We ran GW (G0W0@PBE) on antifluorite beryllium carbide (-0.8% biaxial strain in the (001) plane) and found that its calculated smallest direct gap is 5.260 eV.

We ran DFT (PBE) on rock-salt CaS [Fm-3m] (at 3 GPa) and found that its calculated smallest direct gap is 3.105 eV. Experiment gives CaS (Fm-3m) at ambient pressure a smallest direct gap of 5.3 eV.

When tetragonal zinc fluoride (+3% biaxial strain in the (001) plane) is calculated with HSE06@PBE, the calculated smallest direct gap is 6.162 eV. Measurements on unstrained ZnF2 (P42/mnm) find a band gap of 7.0 eV.

We ran PBE0 on ScInAl2N4 [P4mm] and found that its calculated smallest direct gap is 2.614 eV.

When antifluorite Li2Te [Fm-3m] is calculated with DFT (PBE), the calculated smallest direct gap is 3.257 eV.

When ordered Hg₀.₅Mg₀.₅S [#160] is calculated with HSE06@PBE, the calculated smallest direct gap is 1.709 eV.

We ran r2SCAN meta-GGA on full-Heusler SnFe₂Ti and found that its calculated smallest direct gap is 0.399 eV.

When cadmium thiogallate (CdGa₂S₄) is calculated with DFT-LDA, the calculated smallest direct gap is 2.065 eV. As measured, it has a smallest direct gap of 3.44 eV (optical absorption).

When YScAlN3 [P3m1] is calculated with PW91, the calculated smallest direct gap is 1.563 eV.

When AlB₃N₄ [#215] (+1.12% shear strain between [110] and [001]) is calculated with GW (G0W0@PBE), the calculated smallest direct gap is 5.060 eV.

We ran rSCAN on cubic Na3SbSe4 [I-43m] (+0.5% biaxial strain in the (001) plane) and found that its calculated smallest direct gap is 1.393 eV.

We ran GW (G0W0@PBE) on Al₂InSb₂As [#119] and found that its calculated smallest direct gap is 1.019 eV.

When SrFI [P4/nmm] (on the lattice of BaFI) is calculated with HSE06 hybrid DFT, the calculated smallest direct gap is 5.205 eV.

When CdPbSnSe3 [P3m1] is calculated with LAK, the calculated smallest direct gap is 1.310 eV.

We ran PBEsol+D3(BJ) on LiBSiO₄ [#82] (at 15 GPa) and found that its calculated smallest direct gap is 7.763 eV.

When GaBP₂ [#160] is calculated with DFT (PBE), the calculated smallest direct gap is 1.239 eV.